First-principles data

The (101) face of rhodium zinc silicide Rh<sub>5</sub>Zn<sub>4</sub>Si in P4/mmm (slab thickness = 11.6 Å) was studied in N12, where its electron work function equals 3.84 eV.
The (110) surface of Ca4Mg in I4/m (13.6 Å film) was studied in DFT-PBEsol, where its electron work function equals 2.87 eV.